Simulation summary

When Se substituting for O (next to 2 Ge and 1 Sn) in SnGeO4 (Cmmm) (1 in 16) is calculated with LDA (remark: doubtful: it includes the strain energy of another functional's geometry), the substitution energy E_sub is 5.47 eV.

When a lithium atom occupying a manganese lattice site (LiMn) in orthorhombic Al₆Mn (1 in every 4 substituted) is calculated with optB88-vdW (remark: doubtful: it includes the strain energy of another functional's geometry), the substitution energy E_sub is 1.87 eV.

When a bismuth atom occupying a tungsten lattice site (BiW) in ω-WB₂ (1 in every 16 substituted) is calculated with r²SCAN, the substitution energy E_sub is 7.87 eV.

We ran PBEsol on a zinc atom occupying a copper lattice site (ZnCu) in cubic CuFr₂F₆ (Fm3̄m, no. 225) (1 in every 4 substituted) and found that its substitution energy E_sub is -0.60 eV.

When a lead atom occupying a silicon lattice site (PbSi) in stannite HgCu₂SiTe₄ (1 in every 4 substituted) is calculated with r2SCAN+rVV10, the substitution energy E_sub is 0.27 eV.

We ran optPBE-vdW on Ta substituting for Mo (site 2 of 2) in NaMoO2 (P-1) (1 in 8) (remark: doubtful: it includes the strain energy of another functional's geometry) and found that its substitution energy E_sub is -0.92 eV.

When a gallium atom occupying a silicon lattice site (GaSi) in orthorhombic Ba₃Ge₂Si₂ (Immm, no. 71) (1 in every 10 substituted) is calculated with PBEsol, the substitution energy E_sub is -0.26 eV.

We ran PET-OMat-S+D3(BJ) (machine-learned potential) on a tin atom occupying a phosphorus lattice site (SnP) (next to 4 Ga) in monoclinic Al₂Ga₄N₃P₃ (P2, no. 3) (1 in every 6 substituted) and found that its substitution energy E_sub is 2.62 eV.

We ran HSE06 on a bismuth atom occupying a germanium lattice site (BiGe) (site 2 of 3) in trigonal ordered Sn₀.₅Ge₀.₅Se (P3m1, no. 156) (1 in every 9 substituted) (remark: doubtful: it includes the strain energy of another functional's geometry) and found that its substitution energy E_sub is 0.37 eV.

We ran r²SCAN on Ta substituting for Ti in Ti2Si3C5 (I-4m2) (1 in 10) and found that its substitution energy E_sub is 0.54 eV.

When a zinc atom occupying a cadmium lattice site (ZnCd) in tetragonal ordered Cd₀.₂₅Hg₀.₇₅Se (I4̄2m, no. 121) (1 in every 4 substituted) is calculated with r2SCAN+SOC (remark: doubtful: it includes the strain energy of another functional's geometry), the substitution energy E_sub is -0.08 eV.

When a chlorine atom occupying a carbon lattice site (ClC) (site 4 of 4) in trigonal TiTa₂C₃ (P3̄m1, no. 164) (1 in every 24 substituted) is calculated with r2SCAN+SOC, the substitution energy E_sub is 3.07 eV.

We ran HSE06 on a rhodium atom occupying a silver lattice site (RhAg) in chalcopyrite InAgS₂ (I4̄2d, no. 122) (1 in every 8 substituted) (remark: doubtful: it includes the strain energy of another functional's geometry) and found that its substitution energy E_sub is 1.30 eV.

When an aluminum atom occupying an iron lattice site (AlFe) in cubic Co₄FeZr (F4̄3m, no. 216) (1 in every 4 substituted) is calculated with r2SCAN+rVV10, the substitution energy E_sub is -0.64 eV.

When a lanthanum atom occupying an yttrium lattice site (LaY) (5-fold site) in orthorhombic Co₂Y₅Si (Fmmm, no. 69) (1 in every 20 substituted) is calculated with PBEsol, the substitution energy E_sub is 0.16 eV.

We ran r2SCAN+D4+SOC on a cadmium atom occupying a zinc lattice site (CdZn) (site 1 of 2) in monoclinic Zn₂MgTe₃ (P2₁, no. 4) (1 in every 8 substituted) (remark: doubtful: it includes the strain energy of another functional's geometry) and found that its substitution energy E_sub is 0.05 eV.

When a zirconium atom occupying a titanium lattice site (ZrTi) in trigonal Ti₂ScBa₃O₉ (P3̄m1, no. 164) (1 in every 4 substituted) is calculated with PBEsol (remark: doubtful), the substitution energy E_sub is -0.58 eV.

We ran HSE06 on Ca substituting for Ba in Ba3Pt4Sn4 (I-42m) (1 in 9) (remark: doubtful: it includes the strain energy of another functional's geometry) and found that its substitution energy E_sub is 0.10 eV.

We ran HSE06 on an aluminum atom occupying a zinc lattice site (AlZn) (site 2 of 5) in orthorhombic Zn₇AuY₂ (C222, no. 21) (1 in every 21 substituted) and found that its substitution energy E_sub is -0.39 eV.

When a sodium atom occupying a lead lattice site (NaPb) (next to 6 Te) in triclinic Pb₇S₂Te₅ (P1̄, no. 2) (1 in every 14 substituted) is calculated with r²SCAN, the substitution energy E_sub is -0.46 eV.

We ran r2SCAN+rVV10 on a gold atom occupying a ruthenium lattice site (AuRu) in tetragonal Ni₂RuW (I4̄m2, no. 119) (1 in every 8 substituted) (remark: doubtful: it includes the strain energy of another functional's geometry) and found that its substitution energy E_sub is 0.58 eV.

We ran BLYP+D3(BJ) on a nitrogen atom occupying an oxygen lattice site (NO) in cubic CdO₂ (Pa3̄, no. 205) (1 in every 16 substituted) (remark: doubtful: it includes the strain energy of another functional's geometry) and found that its substitution energy E_sub is 2.39 eV.

When a lead atom occupying a magnesium lattice site (PbMg) in rhombohedral Bi₄Rh₂Mg (R3̄m, no. 166) (1 in every 4 substituted) is calculated with PBEsol, the substitution energy E_sub is 0.83 eV.

When a manganese atom occupying a magnesium lattice site (MnMg) in tetragonal Al₃Ag₄MgCa₂ (P4̄m2, no. 115) (1 in every 4 substituted) is calculated with r²SCAN, the substitution energy E_sub is 0.51 eV.